Computed values

Q: What does DD-RSH-CAM with spin-orbit coupling give for GeNCl (Pca21)?
A: The calculated band gap is 6.60 eV.

Q: What does r2SCAN meta-GGA give for monoclinic PbNa₂Ge₂O₇ (C2/c)?
A: The calculated band gap is 1.88 eV.

Q: What does HSE06 hybrid DFT give for orthorhombic Cu₂Ba₃S₂F₄ (Fmmm)?
A: The calculated band gap is 3.03 eV.

Task: estimate the HSE06 hybrid DFT result for orthorhombic MgK₂SbI (Pmmn).
Answer: calculated band gap 1.58 eV